Computed values

At the PBE0-D3(BJ)//ωB97X-D3(BJ) level, the prereactive complex (MoOCl₄ + Si(OH)(CH₃)(OSiH₃)₂ → MoO(OSi(CH₃)(OSiH₃)₂)Cl₃ + HCl, gas phase) (singlet; second reactant: a molecular model of a silanol beside a methyl; surface modeled: a low-k organosilicate) (remark: not checked against measurements) shows a relative enthalpy at 298 K (vs. separated reactants) of -66.1 kJ/mol.
At the transition-state theory on HSE06-D3(BJ)//r²SCAN+rVV10 level, the reaction PhSH → SPh* + H* (by S-H scission, opening one of the surface's Si-O bonds; PhSH = benzenethiol) on amorphous SiO₂ surface bearing 4.1 OH groups per nm² (surface cell area 1.45 nm², p = 10 Pa) (remark: r2SCAN+rVV10 missed its lab check on sticking probabilities; one patch of a glass that a learned potential made; the slab has a lower form; with estimated vibrations) shows a log10 k_fwd (k_fwd in s⁻¹, adsorbed reactant) at 250 °C of -3.3.
According to detailed balance with unit sticking on rev-vdW-DF2, SiCl₃F surface species on a CoSi₂(111) slab with silicon termination (remark: this method missed its lab check on binding energies) has a log10(kd/s⁻¹) for desorption at 200 °C of 12.6, a log10(kd/s⁻¹) for desorption at 300 °C of 13.1 and a log10(kd/s⁻¹) for desorption at 400 °C of 13.4.
According to ωB97X-D3(BJ), gaseous AsH2Br⁺ (doublet, cation of: bromoarsine) has a center-to-ligand As-H separation of 1.502 Å, an As-Br internuclear distance of 2.204 Å, a smallest Br–As–H bond angle of 108 degrees, a largest Br–As–H bond angle of 109 degrees and an angle subtended at As by two H atoms of 110 degrees.
According to PBE0-D3(BJ), gaseous ZnMe(NEt2) has a central-atom-to-ligand Zn-C distance of 1.912 Å, a central-atom-to-ligand Zn-N distance of 1.816 Å, an IAO charge on the central Zn of 1.25 e and an atoms-in-molecules (AIM) charge of the central Zn atom of 0.92 e.
At the HSE06 (partly with r²SCAN force constants) + T-matrix and Boltzmann transport level, germanium at the phosphorus position in InP (charge state -1, free-carrier scattering neglected, defect concentration 1 × 10²⁰ cm⁻³) (remark: the same calculation in r2SCAN missed its lab check on dopants that give free carriers; the defect's scattering is probably a little low) shows a LTC at 300 K with the defect modelled solely by changes in interatomic force constants of 53.7 W m-1 K-1.
According to HSE06 on r²SCAN geometries, an In atom (bonded to 5 O; to 6 O without the defect; 2.49 Å from the defect) at an O vacancy (charge +2; the missing O was bonded to 3 In and 1 Ga; nearest metals In at 2.2 Å, Ga at 2.3 Å, In at 2.5 Å, In at 2.6 Å and Ga at 3.8 Å) in amorphous oxide of In and Ga in the atomic ratio 1:1 (remark: such values missed their lab check, which had only other elements; a learned potential made the glass) has an indium-115 quadrupolar coupling C_Q of 348 MHz.
According to LAK, Ni3AuSi6 (R-3m) (r2SCAN structure) has a ballistic-limit conductance per cross-sectional area, current crossing the (0001) plane of 0.223 ×10¹⁵ S/m², a ballistic-limit conductance per cross-sectional area, current crossing the (101̄0) plane of 0.512 ×10¹⁵ S/m², a ballistic-limit conductance per cross-sectional area, current crossing the (112̄0) plane of 0.488 ×10¹⁵ S/m² and a ballistic-limit conductance per cross-sectional area, current crossing the (101̄1) plane of 0.509 ×10¹⁵ S/m².
According to r²SCAN+rVV10//rev-vdW-DF2, the elementary step *SiCl₃OC(CH₃)(CHC(CH₃)(O)) → *SiCl₂OC(CH₃)(CHC(CH₃)(O)) + *Cl over Ru/Si-terminated RuSi(110) (CsCl type) (remark: the same calculation in rev-vdW-DF2 missed its lab check) has a transition-state energy referenced to the vapor-phase reactant of -0.51 eV.
At the transition-state theory with Eckart tunneling on PW6B95-D3(BJ)//ωB97X-D3(BJ) level, the gas-phase reaction SiCl3(CH2CH2CH3) + Si(OH)(OSiH3)3 → SiCl2(OH)(CH2CH2CH3) + SiCl(OSiH3)3 (second reactant: a molecular model of a lone silanol; surface modeled: silica) (remark: not checked against measurements; part of the path wasn't followed, so the barrier may be higher; a lower saddle may exist) shows a log10 k_HPL at 100 °C (k in cm³/molecule/s) of -28.6, a log10 k_HPL at 200 °C (k in cm³/molecule/s) of -26.4, a log10 k_HPL at 300 °C (k in cm³/molecule/s) of -24.9 and a log10 k_HPL at 400 °C (k in cm³/molecule/s) of -23.8.
At the CCSD(T)//ωB97X-D3(BJ) level, dissociative electron ionisation of an isolated TaI₂ molecule giving neutral TaI, I⁺ and 2 outgoing electrons (remark: not checked against measurements; includes a large, rough spin-orbit shift; a ground state's spin is unsure) shows a thermodynamic threshold (T = 0 K) of 14.26 eV.
According to transition-state theory on optB88-vdW//r²SCAN+rVV10, tetrakis(tert-butoxo)hafnium adsorbed on a full inhibitor layer of 3-hexyne (bound by hexyne → C6H9* + ½ H2; 2.7 per nm²), less one molecule per cell, on clean copper (111) surface (surface cell area 1.48 nm², p = 10 Pa) (remark: not checked against measurements; with estimated vibrations) has a lg θeq for molecular adsorption at 250 °C, with no reactions considered of -4.7.
According to PW6B95-D3(BJ)//ωB97X-D3(BJ), the vapor-phase ligand metathesis of SiCl(CH₃)₃ with Si₂H₆ giving SiH(CH₃)₃ and SiH₃SiH₂Cl (remark: not checked against measurements) has an enthalpy of reaction at 298 K of 28.2 kJ/mol.
At the r²SCAN on r²SCAN+rVV10 geometries level, one NH3 molecule in a-BN (sp²) (remark: not checked against measurements; the glass is a bond-switching model; for the intact gas, which may also react with the glass; in some cells a lower path may be missing, or the barrier is only a lower bound for its path, or one of the path's saddles is unconfirmed, so the barrier may be too low, or counted from a lower form of the glass) shows an overall diffusion barrier along the optimal minimum-energy path (MEP) through the glass, referenced to the lowest-energy site (5-cell median) of 4.44 eV.
At the r2SCAN level, N_O in amorphous In-Zn oxide (In:Zn = 2:1) (threefold O site in the pristine host, with Zn at 1.90 Å and In at 2.05 and 2.08 Å) (remark: a learned potential made the glass; not checked against measurements, and a related check on crystals missed; the RPA puts such levels lower in energy; one site in one model; includes a lasting rearrangement of the glass) shows a (+/-) CTL below the CBM of 0.27 eV.
According to ωB97X-D3(BJ), gaseous BF3(SMe2)⁻ (doublet, in loosely held pieces, anion of: (dimethyl sulfide)trifluoroboron) has a shortest d(B–F) of 1.402 Å and a B-S internuclear distance of 1.957 Å.